Computed values

HSE06 ΔSCF on r2SCAN geometries predicts that a Zn atom (with a share of the trapped electrons; neighbours O at 1.99, 2.15 and 2.16 Å; nearest metal Zn at 2.76 Å; 1.79 Å from the defect) at an O vacancy (charge 0; the missing O was bonded to 4 Zn; nearest metals Zn at 1.5 Å, Zn at 1.8 Å, Zn at 1.9 Å, Zn at 2.5 Å and Zn at 3.3 Å) in non-crystalline Ga-Zn oxide of metal composition Ga:Zn = 1:5 (remark: not checked against measurements; a learned potential made the glass) has a Zn 2p core-level shift (CLS) from the mean Zn binding energy in the pristine film of 0.47 eV.
r2SCAN ΔSCF predicts that a Zn atom (with a share of the trapped electrons; neighbours O at 2.01, 2.04 and 2.08 Å; nearest metal Zn at 2.66 Å; 1.73 Å from the defect) at an O vacancy (charge 0; the missing O was bonded to 1 Ga and 3 Zn; nearest metals Zn at 1.7 Å, Zn at 1.7 Å, Zn at 1.9 Å, Ga at 2.1 Å and Ga at 3.3 Å) in a-InGaZnO (In:Ga:Zn = 1:3:6) (remark: not checked against measurements; a learned potential made the glass) has a Zn 2p core-level shift (CLS) from the mean Zn binding energy in the pristine film of -0.04 eV.